Calculated properties

hybrid DFT (HSE06) gives Cl_F in cubic calcium fluoride a distance from the Cl atom to its nearest neighbour, F (charge +4) of 1.68 Å, a displacement of the Cl atom from the lattice site (charge +4) of 1.81 Å, a distance from the Cl atom to its nearest neighbour, F (charge +2) of 1.83 Å and a displacement of the Cl atom from the lattice site (charge +2) of 0.04 Å.